Simulation summary

| Compound | Space group | System | Method | Remark | Result |
|---|---|---|---|---|---|
| C8H8Br4 | P21/c | at 1.5 GPa | r²SCAN+D3(BJ) | without LO-TO splitting | ω_max(Γ) 3132 cm⁻¹ |
| NbAg3Se3Te | R3m | - | r²SCAN | - | atomic volume 30 Å³ per atom |
| TaGeSe2 | P63/mmc | - | r²SCAN | - | bulk modulus B 70 GPa |
| TaPt2S6 | C2/m | - | r²SCAN | - | DOS within ~0.2 eV of E_F 0.549 states/eV per atom |
| AlGa4N2As3 | R3m | under biaxial strain of +2% in the (0001) plane | PBEsol | - | calculated band gap 0.0 eV |
| Al4GaSbAs4 | Imm2 | - | PBEsol | - | calculated minimum direct energy gap 0.808 eV |
| Pd2SmLiP2 | P-3m1 | uniaxial strain ε = -2.4% along [1-100] | PBEsol+DMFT | - | highest long-lived on-site d-electron moment in the paramagnetic (PM) phase 0.014 μB; max. d-shell μ_inst 0.761 μB; quasiparticle mass enhancement factor m*/m_b 1.018 |
| Ti4Rh4Sb3As | P-43m | - | HSE06 | - | calculated minimum direct energy gap 1.515 eV; m_h* (harmonic average over directions) 0.572 mₑ |